Calculated properties

compound & system & method & remark & defect level (+2/+1) above E$_V$ of a-Si$_3$N$_4$ [eV] & defect level (+1/-1) above E$_V$ of a-Si$_3$N$_4$ [eV] \\
\hline
V_O near the SiO$_2$/Si$_3$N$_4$ interface & at a depth of 4.1 Å in amorphous SiO$_2$ from interface 2, 2-fold coordinated by Si & TASK & one site in one model; not converged with the cell's size; the same calculation in HSE06 missed its lab check & 0.69 & 1.43 \\